Calculated properties

formula & symmetry & theory & volume per atom [Å³/atom] \\
\hline
NaLaHf$_{2}$O$_{6}$ & Amm2 & r2SCAN meta-GGA & 14 \\